Within r2SCAN on r2SCAN+rVV10 geometries, a C atom (in C3H9Si; bonded to 3 H and Si; one of 3 alike) of the adsorbed product of the step O-H* + SiMe3Cl → O-SiMe3* + HCl on amorphous SiO2 with 4.1 OH per nm² (coverage 0.69 per nm²) (remark: one small patch, and a learned potential made the glass; the surface is metastable, as it has a lower form; the product may have lower forms) is found to have a Bader charge on C in the ground state of -0.62 e, a Bader charge of C with the core hole (hole charge included) of -1.37 e, a ΔN$_{Bader}$ of the adsorbate (core-hole state minus ground state, overestimates charge transfer) of 0.07 and a CLS_max − CLS_min for C 1s over like atoms (initial state) of 0.39 eV.